Calculated properties

According to r2SCAN, cleavage along the (100) plane of CuAl2 (I4/mcm) (in the C16 form) (remark: this method missed its lab check; leaves out plastic flow and lattice trapping) has a Griffith fracture toughness K_Ic (min. over crack front orientations) of 0.65 MPa m^0.5 and a maximum Griffith mode-I fracture toughness over crack-front directions of 0.72 MPa m^0.5.
At the r2SCAN level, cleavage along the (110) plane of HfC (Fm-3m) (remark: this method missed its lab check; leaves out plastic flow and lattice trapping) shows a Griffith fracture toughness K_Ic (min. over crack front orientations) of 1.67 MPa m^0.5 and a maximum Griffith mode-I fracture toughness over crack-front directions of 1.69 MPa m^0.5.
At the r2SCAN level, cleavage on the (0001) plane of Ti2AlC (P63/mmc) (MAX-phase structure) (remark: this method missed its lab check; r2SCAN probably overstates the clean faces' magnetism; leaves out plastic flow and lattice trapping) shows a K_Ic (Griffith) of 1.06 MPa m^0.5.
At the r2SCAN level, cleavage along the (101) plane of RuO2 (P4_2/mnm) (tetragonal rutile crystal structure) (remark: this method missed its lab check; leaves out plastic flow and lattice trapping) shows a Griffith fracture toughness K_Ic (min. over crack front orientations) of 1.05 MPa m^0.5 and a maximum Griffith mode-I fracture toughness over crack-front directions of 1.06 MPa m^0.5.